Calculated properties

Within r2SCAN meta-GGA, neutral V_{S} in enargite-type copper(I) tetrathiophosphate (site 2a at 0 0.14 0.62, S-rich) is found to have a formation enthalpy of 1.8 eV.